Calculated properties

ordered Ba2FeW0.5Mo0.5O6 (space group C2, no. 5) by r2SCAN+U -> Ba RMS displacement per axis at 298 K 0.080 angstrom, Fe RMS displacement per axis at 298 K 0.071 angstrom, W RMS displacement per axis at 298 K 0.057 angstrom, Mo RMS displacement per axis at 298 K 0.059 angstrom, O RMS displacement per axis at 298 K 0.087 angstrom